DFT results

| Formula | System | Method | Shortest bond from adsorbate O to surface Rh [Å] | Shortest bond from adsorbate C to surface Rh [Å] | Longest O-C bond length within the adsorbate [Å] | O-H bond length within the adsorbate [Å] |
|---|---|---|---|---|---|---|
| COOH adsorbed on Rh(111) precovered with 1.9 acac per nm² | 1.57 nm² cell, acac: acetylacetonate | rev-vdW-DF2 | 2.20 | 1.96 | 1.32 | 1.01 |